First-principles data

DFT-PBE run on monoclinic lithium zirconium sulfide LiZr2S4 (C2/m), -1.2% biaxial strain in the (100) plane finished: average DOS within approximately ±0.2 eV of the Fermi level = 0.315 states/eV per atom, total energy per atom referenced to zero strain = 2.895 meV per atom, mean in-plane stress σ_∥ (positive = tensile) = -1.941 GPa